Computed values

According to DFT (r2SCAN), a sheet of 1T-PtSe2 (P-3m1) (3 layers) has an ionization potential of 5.1 eV. According to PBE+D3(BJ), a Bi-on-Se substitution (Bi_{Se}) in hexagonal WVS2Se2 (P-6m2, no. 187) (1 of 8 replaced) has a lattice constant a of 3.175 Å, a lattice constant c of 12.71 Å, a mean distance from the doped site to its 3 nearest neighbours of 2.889 Å and a change in volume per atom of 1.329 %. At the DFT-PBE level, WPt (P4/mmm) shows a volume of 16 Å³/atom. According to DFT (LDA), a (100)-oriented surface of orthorhombic PbCdTe2 (Pmn21, no. 31) (t_film = 9.1 Å) has an ionization potential of 5.2 eV. At the DFT (LDA) level, neutral Li at an interstitial site (Li_{i}) in rhombohedral ScInN2 (R-3m, no. 166) (+1.6% biaxial strain in the (0001) plane (cubic {111}), 28-atom supercell, referenced to the pure elements) (remark: doubtful: it includes the strain energy of another functional's geometry) shows a formation energy of 2.5 eV. According to DFT-PBEsol, a (110)-oriented surface of cubic LiMg2Pt (Fm-3m, no. 225) (t_film = 4.5 Å) has a work function of 3.6 eV. At the HSE06@PBE level, a two-dimensional (2D) nanosheet of trigonal SiH (P-3m1, no. 164) (4 layers thick) shows an electron affinity of 2.7 eV. According to MS2, a (001)-oriented surface of scheelite-type RbTcO4 (I41/a, no. 88) (t_film = 13.1 Å) has an electron affinity of 3.9 eV. At the GLLB-SC level, a two-dimensional (2D) nanosheet of monoclinic WMo2S6 (Cm, no. 8) (2 layers thick) shows a theoretical smallest direct gap of 1.675 eV. According to DFT (r2SCAN), a (100)-oriented surface of orthorhombic HfZrTi2N2 (Cmmm, no. 65) (t_film = 3.5 Å) (remark: doubtful: it includes the strain energy of another functional's geometry) has a surface energy of 2.2 J/m2. At the DFT-PBE level, cubic Ce3ZrO8 (Pm-3m, no. 221) shows a bulk modulus of 188 GPa. According to DFT (r2SCAN), a (0001)-oriented surface of corundum-type Ga2O3 (t_film = 9.1 Å) has an ionization potential of 7.2 eV. At the r2SCAN+D3(BJ) level, S substituting for Se (site 1 of 3) in NbMoSe3Te (P3m1) (1 in 12) shows a lattice constant a of 3.421 Å, a lattice constant c of 13.20 Å, a mean distance from the doped site to its 3 nearest neighbours of 2.438 Å and a change in volume per atom of -0.633 %. At the PET-MAD-S 1.6 (machine-learned potential) level, rhombohedral In4AlP5 (R3m, no. 160) shows a lowest optical phonon at the zone centre (negative if imaginary) of 40.19 cm⁻¹. According to DFT-PBEsol, a (0001)-oriented surface of layered hexagonal AlN (P63/mmc, no. 194) (t_film = 12.6 Å) has a surface energy of 1.0 J/m2. At the DFT (r2SCAN) level, a (110)-oriented surface of argutite (GeO2) (t_film = 15.6 Å) shows an ionization potential of 8.2 eV.